First-principles data

r²SCAN run on HP-Bi2O3, (11-20) facet finished: surface energy = 0.52 J/m²
r²SCAN run on rhombohedral HoCe6O12 (space group R-3) finished: volume = 15.2 Å³ per atom
r²SCAN run on trigonal Mg3SeS2 (space group P-3m1) finished: reflectance at 58.4 nm by TDDFT = 6.3 %, reflectance at 30.4 nm by TDDFT = 0.13 %, depth of absorption at 58.4 nm by TDDFT = 26.8 nm, depth of absorption at 30.4 nm by TDDFT = 531.7 nm
HSE run on triclinic Mo2EuKO8 (space group P-1) finished: computed least direct gap = 2.95 eV
r²SCAN run on Cr2C (space group P-31m) finished: chroma C* = 1, lightness L* = 80, redness a* = 0.00, yellowness b* = 1, share of sunlight that a flat surface absorbs = 42 %, transmittance of daylight through a film 10 nm thick = 16 %
r²SCAN run on NaMg3Hg2 (space group Pmma) finished: shear modulus = 19 GPa, Young's modulus = 48 GPa
HSE run on CaPbTi2O6 (space group Pmc21) finished: computed least direct gap = 3.67 eV, density = 6.16 g/cm³
r2SCAN, from the optical spectrum run on monoclinic In3AgSr2 (space group Cm) finished: plasma energy of the free electrons = 3.44 eV